Simulation summary

| compound | case | theory | remark | potential energy relative to the slab at rest and the projectile at infinity [eV] |
|---|---|---|---|---|
| GaN(0001) carrying 3 Cl per 4 outermost Ga | one impact of a neutral 15 eV Ar atom, incident along the normal, aimed at a point 0.1 Å from the middle of the widest gap between the top atoms, on a line that passes 0.89 Å from Ga 0.1 Å below the top and 0.96 Å from N 0.7 Å below the top, slab at 0 K, at the moment of the greatest force on the projectile | DFT-r2SCAN | not checked against measurements; one trajectory, not a mean | 8.12 |
| bare p(2×2)-reconstructed Si0.5Ge0.5(100) surface with buckled dimers | one impact of a neutral 5 eV H atom, incident along the normal, on a line that passes 0.80 Å from Ge at the top and 1.81 Å from Ge 1.5 Å below the top, slab at 0 K, at the moment of the greatest force on the projectile | r2SCAN+rVV10 on r2SCAN geometries | not checked against measurements; one trajectory, not a mean | 2.43 |
| freestanding monolayer h-BN | one impact of a neutral 25 eV Ar atom, incident along the normal, aimed at a point 0.1 Å from the highest B atom, on a line that passes 0.10 Å from B at the top and 1.38 Å from N at the top, slab at 0 K, at the moment of the greatest force on the projectile | DFT-r2SCAN | not checked against measurements; one trajectory, not a mean | 13.38 |
| (-111)-oriented hydroxylated monoclinic HfO2 with 2.3 terminal and 2.3 bridging OH per nm², after 4.6 per nm² of its OH were swapped for Cl | one impact of a neutral 25 eV Ar atom, incident along the normal, aimed at a point 0.1 Å from the highest Hf atom, on a line that passes 1.97 Å from Cl 1.2 Å above the top and 0.10 Å from Hf 0.3 Å below the top, slab at 0 K, at the moment of the greatest force on the projectile | DFT-r2SCAN | not checked against measurements; one trajectory, not a mean | 18.43 |
| OH/NH-terminated β-Si3N4(0001) (6.0 and 6.0 nm⁻², respectively) | one impact of a neutral 50 eV Ar atom, incident along the normal, on a line that passes 1.51 Å from H 1.1 Å above the top and 0.44 Å from H 0.5 Å above the top, slab at 0 K, at the moment of the greatest force on the projectile | PBEsol on r2SCAN geometries | not checked against measurements; one trajectory, not a mean | 14.45 |
| single layer of WS2 | one impact of a neutral 35 eV Ar atom, incident along the normal, aimed at a point 0.1 Å from the highest atom, which is S, on a line that passes 0.10 Å from S at the top and 1.73 Å from W 1.6 Å below the top, slab at 0 K, at the moment of the greatest force on the projectile | r2SCAN+rVV10 on r2SCAN geometries | not checked against measurements; one trajectory, not a mean | 16.93 |
| Br-Si(100)(2×1) with one Si-Br bond on each dimer atom | one impact of a neutral 25 eV Ne atom, incident along the normal, aimed at a point 0.1 Å from the highest Si atom, on a line that passes 0.77 Å from Br 2.1 Å above the top and 0.10 Å from Si at the top, slab at 0 K, at the moment of the greatest force on the projectile | PBEsol on r2SCAN geometries | not checked against measurements; one trajectory, not a mean | 14.25 |
| clean (100) surface of TiN | one impact of a neutral 25 eV Xe atom, incident along the normal, on a line that passes 1.08 Å from N at the top and 1.12 Å from Ti 0.2 Å below the top, slab at 0 K, at the moment of the greatest force on the projectile | PBEsol on r2SCAN geometries | not checked against measurements; one trajectory, not a mean | 9.97 |
| molybdenum (110) with 0.5 monolayer of adsorbed oxygen in threefold hollow sites, forming a (2×1) superstructure | one impact of a neutral 25 eV Kr atom, incident along the normal, aimed at a point 0.1 Å from the highest Mo atom, on a line that passes 1.77 Å from O 1.1 Å above the top and 1.78 Å from O 1.1 Å above the top, slab at 0 K, at the moment of the greatest force on the projectile | r2SCAN+rVV10 on r2SCAN geometries | not checked against measurements; one trajectory, not a mean | 14.52 |
| α-Al2O3(0001) hydroxylated to 15.3 bridging OH per nm² | one impact of a neutral 50 eV Ar atom, incident along the normal, on a line that passes 1.44 Å from H 0.8 Å above the top and 0.95 Å from O at the top, slab at 0 K, at the moment of the greatest force on the projectile | PBEsol on r2SCAN geometries | not checked against measurements; one trajectory, not a mean | 11.72 |
| amorphous SiO2 with 1.4 free OH per nm² | one impact of a neutral 25 eV Ne atom, incident along the normal, on a line that passes 0.34 Å from O 0.6 Å below the top and 1.46 Å from Si 1.2 Å below the top, slab at 0 K, at the moment of the greatest force on the projectile | PBEsol on r2SCAN geometries | not checked against measurements; one trajectory, not a mean; a learned potential made the glass | 11.00 |
| clean Cu(111) | one impact of a neutral 75 eV Ar atom, incident along the normal, aimed at a point 0.1 Å from the middle of the widest gap between the top atoms, on a line that passes 1.36 Å from Cu at the top and 1.47 Å from Cu at the top, slab at 0 K, at the moment of the greatest force on the projectile | PBEsol on r2SCAN geometries | not checked against measurements; one trajectory, not a mean | 35.13 |
| bare amorphous InGaZnO4 | one impact of a neutral 15 eV Ar atom, incident along the normal, on a line that passes 0.86 Å from O 2.0 Å below the top and 1.02 Å from Zn 2.0 Å below the top, slab at 0 K, at the moment of the greatest force on the projectile | PBEsol on r2SCAN geometries | not checked against measurements; one trajectory, not a mean; a learned potential made the glass | 8.70 |
| clean W(110) | one impact of a neutral 25 eV H atom, incident along the normal, on a line that passes 0.87 Å from W at the top and 0.84 Å from W 2.1 Å below the top, slab at 0 K, at the moment of the greatest force on the projectile | r2SCAN+rVV10 on r2SCAN geometries | not checked against measurements; one trajectory, not a mean; leaves out the loss to the electrons, which may be larger | 20.89 |